First-principles data

HSE06 predicts that interstitial F in α-quartz GeO2 [P3121] (in the lowest form on its migration path) (remark: a rival form or path lies close; not checked against measurements) has a min eig(Pij), elastic dipole tensor, q = +1, EF − E_VBM = 0 (positive for expansion) of 0.7 eV, an elastic dipole tensor, middle principal component, q = +1, EF at VBM, positive if the defect expands the lattice of 1.8 eV and a maximum eigenvalue of the elastic dipole tensor Pij for q = +1 and EF = E_VBM (positive = expansive) of 3.1 eV.
rev-vdW-DF2 predicts that C in-diffusion at the ferromagnetic Co(0001) surface (C areal density 2.1 nm⁻², initial state: most stable surface site, final state: most stable subsurface site no deeper than 2.15 Å) (remark: this method missed its lab check) has an Ea (overall, without ZPE) of 1.14 eV, a ZPE correction to the activation energy of 0 eV and a rate prefactor ν at 300 °C of 6.3e+12 s⁻¹.
LC-ωPBE-D3(BJ)/SMD//B3LYP-D4 predicts that the aqueous oxidation of the Si-H bond of SiH(CH3)2-H (a cluster model of hydrogen-rich SiC or SiCO) by peracetic acid (etchant conc. 1 M, single-step oxidation, 3 added explicit H₂O) (remark: this method missed its lab check; the change with temperature is unreliable; B3LYP-D4 and ωB97M-V disagree, so the saddle may be misplaced) has a common logarithm of the transition-state theory (TST) rate per bond per second in 1 molar etchant at 80 °C of -11.5.
PBEsol predicts that diffusion of the pair of substitutional Sb and a vacancy on Si sites along the coherent interface of C54 TiSi2(001) with O-terminated α-quartz SiO2(0001) (1:1 commensurate surface cells, twist angle 0.1°, in-plane strains of -2.9% and -3.4% in SiO2, axes chosen so that a < b < c) (remark: the same calculation in r2SCAN missed its lab check; an idealized interface) has a ΔEm ([110]) of 2.47 eV, an in-plane diffusion barrier normal to [110] of 2.47 eV, a minimum migration barrier over directions, relative to the bulk value of 1.46 eV and a migration barrier in the easiest direction minus the bulk's, plus the segregation energy of -1.55 eV.